DFT results

Calculations on Cr3Ga [Pm-3n] with r2SCAN yield a free-carrier plasma frequency of 1.99 eV, a square root of the mean-square Fermi velocity of 2.29 ×10⁵ m/s and a bulk resistivity × electron mean free path of 30.2 ×10⁻¹⁶ Ω m².